crystal & symmetry & system & functional & remark & harmonic mean of the directional hole effective masses [mₑ] \\
\hline
C$_{4}$H$_{4}$Br$_{2}$ & P$\bar{1}$ & - & rVV10 & - & 2.828 \\
Pb$_{2}$Cd$_{2}$SSe$_{3}$ & Cm & - & DFT (PBEsol) & - & 0.424 \\
CF5NS2 & P-1 & - & rev-vdW-DF2 & doubtful: two programs disagree under rev-vdW-DF2 & 5.263 \\
Ba$_{4}$Hf$_{3}$O$_{10}$ & I4/mmm & -1% uniaxial deformation along [001] & r2SCAN meta-GGA & doubtful & 1.470 \\